Crystal, Case, Functional, Shortest bond from adsorbate H to surface Ni [Å], Shortest bond from adsorbate H to surface Al [Å]
H atom adsorbed on the mixed Al/Ni-terminated NiAl(110) surface with 12.8 H/nm² preadsorbed, 0.94 nm² surface supercell, rev-vdW-DF2, 1.59, 1.96